Simulation summary

r2SCAN meta-GGA predicts that Sc₈IrGa₂ (C2/m) has a DOS at E_F of 0.44 per eV per atom.
r2SCAN meta-GGA predicts that Sr₂Pt₄AgGa₃ (P4̄m2) has a DOS at E_F of 0.43 per eV per atom.
r2SCAN meta-GGA predicts that Zr₂PdGa₈ (P4/mmm) has a DOS at E_F of 0.27 per eV per atom.
r2SCAN meta-GGA gives Mg₁₃In₁₆ (I4̄3m) a DOS at E_F of 0.35 per eV per atom.
r2SCAN meta-GGA predicts that Ca2PbOsO6 (R3) has a DOS at E_F of 0.38 per eV per atom.
r²SCAN+rVV10 gives Tb₄SiBr₆ (Pbam) a DOS at E_F of 0.29 per eV per atom.
r2SCAN meta-GGA predicts that Sr2Ge3 (Cmcm) has a DOS at E_F of 0.43 per eV per atom.
r2SCAN meta-GGA predicts that Pd₈Ga₂Al (Immm) has a DOS at E_F of 0.31 per eV per atom.
r2SCAN meta-GGA predicts that CaIrZn₃ (P4/nmm) has a DOS at E_F of 0.42 per eV per atom.
r2SCAN meta-GGA gives Mo₅As₄ (I4/m) a DOS at E_F of 0.41 per eV per atom.
r²SCAN+rVV10 predicts that Sr₁₀Bi₄O₃ (I4/mmm) has a DOS at E_F of 0.37 per eV per atom.
r2SCAN meta-GGA gives Hf2TiNiPd3As4 (Pm) a DOS at E_F of 0.089 per eV per atom.
r2SCAN meta-GGA predicts that YbRu₂Al₁₀ (Cmcm) has a DOS at E_F of 0.40 per eV per atom.
r2SCAN meta-GGA gives V₂FeGe (Ama2) a DOS at E_F of 0.58 per eV per atom.
r2SCAN meta-GGA predicts that Tb4IrIn (F-43m) has a DOS at E_F of 0.61 per eV per atom.
r2SCAN meta-GGA gives Y₃TaN₄ (Cmmm) a DOS at E_F of 0.21 per eV per atom.